Compound; Space group; System; Method; Result
CuIn₀.₆₃₃Sc₀.₃₆₇O₂; R3̄m; random solid solution; r2SCAN; "⟨dNN(In–O)⟩ 2.18 Å; ⟨dNN(Sc–O)⟩ 2.13 Å"
Mn0.75Rh0.25Sn2; I4/mcm; random alloy; r2SCAN; "mean nearest-neighbour Mn–Mn distance 2.76 Å; ⟨dNN(Mn–Rh)⟩ 2.78 Å; ⟨dNN(Mn–Sn)⟩ 2.88 Å; mean nearest-neighbour Rh–Rh distance 2.97 Å; ⟨dNN(Rh–Sn)⟩ 2.83 Å"
Mg₂Si₀.₂₅₇Sn₀.₇₄₃; Fm3̄m; random solid solution; r2SCAN; "⟨dNN(Mg–Si)⟩ 2.80 Å; ⟨dNN(Mg–Sn)⟩ 2.91 Å"
AlP0.108As0.892; F-43m; random alloy; r2SCAN; "⟨dNN(Al–P)⟩ 2.39 Å; ⟨dNN(Al–As)⟩ 2.46 Å"
InGaN (In fraction 0.117); P6₃mc; random solid solution; r2SCAN; "⟨dNN(In–N)⟩ 2.12 Å; ⟨dNN(Ga–N)⟩ 1.95 Å"
GaN0.927As0.073; F-43m; random alloy; r2SCAN; "⟨dNN(Ga–N)⟩ 1.96 Å; ⟨dNN(Ga–As)⟩ 2.28 Å"
Cu₃Sb₀.₁₂₅As₀.₈₇₅S₄; I4̄2m; random solid solution; r2SCAN; "⟨dNN(Sb–S)⟩ 2.41 Å; ⟨dNN(As–S)⟩ 2.26 Å"
Sr₀.₄₈₆Ba₀.₅₁₄O₂; I4/mmm; random solid solution; r2SCAN; "⟨dNN(Sr–O)⟩ 2.67 Å; ⟨dNN(Ba–O)⟩ 2.76 Å"
PtPdAl₃; P3̄m1; random solid solution; r2SCAN; "mean nearest-neighbour Pt–Pt distance 2.98 Å; ⟨dNN(Pt–Pd)⟩ 2.95 Å; ⟨dNN(Pt–Al)⟩ 2.59 Å; mean nearest-neighbour Pd–Pd distance 2.93 Å; ⟨dNN(Pd–Al)⟩ 2.60 Å"
Cu₂ZnSi₀.₃₃₃Ge₀.₆₆₇Te₄; I4̄2m; random solid solution; r2SCAN+rVV10; "⟨dNN(Si–Te)⟩ 2.56 Å; ⟨dNN(Ge–Te)⟩ 2.63 Å"
Zr₆Fe₀.₇₅Pt₀.₂₅Sb₂; P6̄2m; random solid solution; r2SCAN; "⟨dNN(Zr–Fe)⟩ 2.61 Å; ⟨dNN(Zr–Pt)⟩ 2.72 Å"
Bi₂Fe₃AlO₉; Pbam; random solid solution; r2SCAN+U; "⟨dNN(Fe–O)⟩ 1.96 Å; ⟨dNN(Al–O)⟩ 1.86 Å"
Hf₂Si₀.₅Ni₀.₅; I4/mcm; random solid solution; r2SCAN; "⟨dNN(Hf–Si)⟩ 2.77 Å; ⟨dNN(Hf–Ni)⟩ 2.75 Å; mean nearest-neighbour Si–Si distance 2.66 Å; ⟨dNN(Si–Ni)⟩ 2.60 Å; mean nearest-neighbour Ni–Ni distance 2.55 Å"
Ga0.625Fe0.375As; F-43m; random alloy; r2SCAN; "⟨dNN(Ga–As)⟩ 2.45 Å; ⟨dNN(Fe–As)⟩ 2.42 Å"
BaZr₀.₂₅Bi₀.₇₅O₃; Pm3̄m; random solid solution; r2SCAN; "⟨dNN(Zr–O)⟩ 2.11 Å; ⟨dNN(Bi–O)⟩ 2.21 Å"
Sb₀.₇₅Bi₀.₂₅Te; P3̄m1; random solid solution; r2SCAN+rVV10; "mean nearest-neighbour Sb–Sb distance 2.91 Å; ⟨dNN(Sb–Bi)⟩ 2.98 Å; ⟨dNN(Sb–Te)⟩ 3.09 Å; mean nearest-neighbour Bi–Bi distance 3.06 Å; ⟨dNN(Bi–Te)⟩ 3.14 Å"